Computed values

alpha-cristobalite SiO2 (101) surface carrying 4.9 × 10¹⁴ single silanols/cm², band of the Si-O stretch of OH bonded to Si (mixed with the bend of OH bonded to Si; motion of the slab's own bonds; the lower in wavenumber of 2 such; 2 modes per cell) at the reacting site after the step O-Hf(C5H5)(OH)2* + H2O → O-Hf(OH)3* + CpH (earlier: HfCp(NMe2)3 binds at O-H and loses NMe2 as HNMe2, then H2O replaces the grafted group's NMe2 with OH, releasing HNMe2 (twice)), 1.6 nm² surface cell by rev-vdW-DF2 (remark: not checked against measurements; the product may have lower forms) -> surface-normal component of the infrared intensity per cell 150 km/mol